Ti$_{2}$Zr$_{4}$BSb$_{2}$ in Amm2 (+1% biaxial strain in the (100) plane) was studied in SevenNet-l3i5 (machine-learned potential), where its volume equals 19.5 Å³/atom.
Within EAM (force field), Al$_{6}$Ni$_{5}$ in Immm is found to have a bulk modulus of 152 GPa.
ZnLu$_{2}$Si$_{2}$ in Immm was studied in PBEsol, where its density of states within about 0.2 eV of the Fermi level equals 0.590 states/eV per atom, its shear modulus (Hill average) equals 64.69 GPa, its Young's modulus (Hill average) equals 159.1 GPa, its Poisson's ratio (Hill average) equals 0.230, its longitudinal speed of sound in a polycrystal equals 4.643 km/s and its transverse speed of sound in a polycrystal equals 2.750 km/s.
TaP in P$\bar{6}$m2 was studied in PBEsol, where its density of states within about 0.2 eV of the Fermi level equals 0.154 states/eV per atom, its mean Fermi velocity equals 3.662 10⁵ m/s, its shear modulus (Hill average) equals 133.4 GPa, its Young's modulus (Hill average) equals 331.9 GPa, its energy relative to the I41md structure equals 3.65 meV/atom and its Poisson's ratio (Hill average) equals 0.244.
Within HSE06, CdLi$_{2}$GeS$_{3}$Se in Cm (remark: doubtful: two programs disagree under PBEsol) is found to have a hole mass (harmonic mean over directions) of 0.678 m_e.
Within PBEsol, ordered Ba$_{0.5}$Sr$_{0.5}$IrO$_{3}$ in P3m1 is found to have a density of states within about 0.2 eV of the Fermi level of 0.513 states/eV per atom.
Within rVV10, C$_{16}$H$_{4}$Cl$_{4}$N$_{4}$ in P$\bar{1}$ (+1% biaxial strain in the (001) plane) is found to have an energy relative to the unstrained cell of 0.137 meV/atom and a mean in-plane stress, positive in tension of 0.187 GPa.
Zr$_{4}$LiC$_{2}$Bi in P$\bar{6}$m2 was studied in LDA, where its volume equals 18.0 Å³/atom.